[harmonic transition-state theory on RPBE//rev-vdW-DF2] the reaction HCOOH* → HCOO* + H* on Mo(110) precovered with 6.2 O per nm², 1.12 nm² cell (remark: the barrier may be too high, as the path starts above the reactants' lowest state; any barrier to entering the layer is left out): decadic logarithm of the reactive sticking coefficient at 300 °C in the absence of blocking by the layer = -4.3
[r²SCAN] amorphous InGaZnO_x (In/Ga/Zn molar ratio 1/3/6), O atom (bonded to 1 Ga and 2 Zn; 3.68 Å from the defect) at interstitial H (charge +1; as a hydroxyl; nearest metals Zn at 2.5 Å, Zn at 2.7 Å, In at 2.7 Å, Zn at 2.7 Å and Ga at 2.8 Å) (remark: such values missed their lab check; a learned potential made the glass; includes a lasting rearrangement of the glass): ¹⁷O NMR quadrupolar coupling parameter C_Q = 3.45 MHz, asymmetry parameter of the nuclear quadrupole interaction = 0.49
[optB88-vdW//r2SCAN+rVV10] amorphous MoO3 with an OH density of 4.1 nm⁻², as a model of native Mo oxide, trichloro(cyclopentadienyl)hafnium adsorbed, A = 1.46 nm² per cell (remark: not checked against measurements; one patch of a glass that a learned potential made): molecular ΔE_ads (negative for binding) = -1.21 eV
[PBE0-D3(BJ)//ωB97X-D3(BJ)] gas-phase dissociation InCl(NEtMe) → In(NEtMe) + Cl (remark: not checked against measurements): 0 K bond dissociation energy = 2.52 eV